DFT results

In6As3SbP2 [P31m] was studied in PBEsol, where its frequency of the highest optical mode at Γ in the computed cell equals 314.3 cm-1 and its ΔE_mix vs. P3m1 In2AsSb and P3m1 In2AsP equals -4.663 meV atom⁻¹.
Ag3Ca [Pm-3m] was studied in r2SCAN, where its frequency of the highest optical mode at Γ in the computed cell equals 195.4 cm-1 and its mixing energy relative to Ca and Ag in the Fm-3m structure equals -110.2 meV atom⁻¹.
Within PET-MAD-S 1.6 (machine-learned potential), Si8GeC3 [Pm] is found to have a frequency of the highest optical mode at Γ in the computed cell of 866.3 cm-1.
ZnCdSn3Se5 [Cm] was studied in PET-OMat-S (machine-learned potential), where its frequency of the highest optical mode at Γ in the computed cell equals 167.6 cm-1.
Within SevenNet-0 (machine-learned potential), BaCa3Ti4O12 [Im-3m] is found to have a frequency of the highest optical mode at Γ in the computed cell of 785.3 cm-1.
Within rigid-ion Morse (force field), ordered Mg0.5Zn0.5O [P4/mmm] is found to have a frequency of the highest optical mode at Γ in the computed cell of 661.4 cm-1 and a ΔE_mix vs. Fm-3m MgO and Fm-3m ZnO of 3.407 meV atom⁻¹.
Within PW91, Ba2AgLiF6 [Fm-3m] is found to have a frequency of the highest optical mode at Γ in the computed cell of 497.1 cm-1.
Within PBE, ordered Si0.375Ge0.625 [P-43m] is found to have a frequency of the highest optical mode at Γ in the computed cell of 390.2 cm-1 and a mixing energy relative to Si and Ge in the Fd-3m structure of 22.96 meV atom⁻¹.
Within r2SCAN, ordered CdSe0.5S0.5 [P-4m2] is found to have a frequency of the highest optical mode at Γ in the computed cell of 270.2 cm-1 and a ΔE_mix vs. F-43m CdS and F-43m CdSe of 5.679 meV atom⁻¹.
An atomically thin sheet of Al2BN3 was studied in PET-MAD-S 1.6 (machine-learned potential), where its frequency of the highest optical mode at Γ in the computed cell equals 1170 cm-1.
Cr2PbSnO8 [Immm] was studied in MACE-MPA-0 (machine-learned potential), where its frequency of the highest optical mode at Γ in the computed cell equals 642.0 cm-1 and its ΔE_mix vs. Cmmm PbCrO4 and Cmmm SnCrO4 equals 10.11 meV atom⁻¹.
Within MACE-MPA-0 (machine-learned potential), hexagonal Pd2Ge [P-62m] is found to have a frequency of the highest optical mode at Γ in the computed cell of 227.9 cm-1.